Calculated properties

Task: estimate the r2SCAN result for Ca₁₂MgCu₅ [#71].
Answer: energy of formation 0.0 eV per atom